DFT results

ordered Sr1.5Ca0.5SiO4 (C2/c, no. 15) was studied in HSE06, where its calculated energy gap equals 6.3 eV.

Ba3MgTaNbO9 (P3m1) was studied in r²SCAN, where its electronic contribution to the dielectric constant equals 4.37, its lowest optical phonon frequency at Γ equals 100 1/cm and its top of the phonon spectrum at Γ with the LO–TO correction applied equals 803 1/cm.

A (11-20) slab of Fe-Ga compound Fe2Ga3 (P-3m1, no. 164) was studied in r²SCAN, where its workfunction equals 4.6 eV.

Within r2SCAN+U, the barium manganese titanium oxide Ba2MnTiO5 (Ima2, no. 46) is found to have a V/N of 15 Å3/atom.

Within r2SCAN+rVV10, a (011) slab of hafnium molybdenum oxide HfMoO4 (P21/c, no. 14) is found to have a surface energy γ of 1.6 J/m^2.

Within r²SCAN, Sc2GaC MAX phase is found to have an enthalpy of formation of -0.6 eV atom⁻¹.

Within r2SCAN+rVV10, Ag24RhP7Te32 (P1, no. 1) is found to have a bulk modulus B_0 of 35 GPa.

Within r2SCAN+U, the thulium copper aluminum oxide TmCu4Al7O16 (P2/m, no. 10) is found to have a shear modulus μ of 78 GPa and a Young's modulus (Y) of 206 GPa.

Within r²SCAN, the (103) surface of MoRh2 (Pnma) is found to have a workfunction of 4.7 eV.

Ag8Mg3PtGa4F28 (P1, no. 1) was studied in r²SCAN, where its largest site-resolved magnetic moment equals 1.32 Bohr magnetons, its volume magnetization μ_0M equals 0.00 T and its min(E_non-FM) − E_FM equals -2 meV per magnetic atom.

Within r²SCAN, a (111) slab of tantalum silicide Ta2Si (I4/mcm, no. 140) is found to have a workfunction of 4.1 eV.

Hf3ZrO8 (I-42m) was studied in r2SCAN+rVV10, where its ρ equals 9.46 g/cm^3, its energy relative to the most stable decomposition products equals 37 meV atom⁻¹ and its cohesive energy equals 7.88 eV atom⁻¹.

Within r2SCAN+rVV10, karrooite (MgTi2O5) is found to have a magnetic moment per atom of 0.0 μB/atom.

Within r2SCAN+rVV10, the (012) surface of NaCdBi (Pnma) is found to have a workfunction of 3.8 eV.

the Mg-Ni-In compound MgNiIn (Fddd, no. 70) was studied in PBEsol, where its enthalpy of formation equals -0.2 eV atom⁻¹.

A neutral S vacancy in Tl3TaS4 (I-43m) was studied in r²SCAN, where its M_tot(with vacancy) − M_tot(pristine) equals 0.00 Bohr magnetons.